RbSrAu2Sb2 (space group P-6m2) | r²SCAN | bulk resistivity at room temperature 29.7 μΩ cm
KCu2Si (space group R-3m) | GGA-PBEsol | bulk resistivity at room temperature 15.6 μΩ cm
ε-ZrH2 (space group I4/mmm) | GGA-PBEsol | bulk resistivity at room temperature 13.3 μΩ cm
ThZnGe (space group P6$_3$/mmc) | r²SCAN | bulk resistivity at room temperature 23.9 μΩ cm
Sc2AsTe (space group P63/mmc) | GGA-PBEsol | bulk resistivity at room temperature 25.1 μΩ cm
Hf2TlC (space group P63/mmc) | GGA-PBEsol | bulk resistivity at room temperature 11.5 μΩ cm
Li$_5$Si (space group P6/mmm) | GGA-PBEsol | bulk resistivity at room temperature 31.1 μΩ cm
ZrNiZn$_2$ (space group F$\bar{4}$3m) | r²SCAN | bulk resistivity at room temperature 52.4 μΩ cm
YThP2 (space group R-3m) | r²SCAN | bulk resistivity at room temperature 15.0 μΩ cm
ThCr2Si2-type SrCo$_2$Si$_2$ | r²SCAN | bulk resistivity at room temperature 15.3 μΩ cm
NaCaPd$_2$H$_4$ (space group P4/mmm) | r²SCAN | bulk resistivity at room temperature 5.9 μΩ cm
CaMgPd (space group P$\bar{6}$2m) | r²SCAN | bulk resistivity at room temperature 9.5 μΩ cm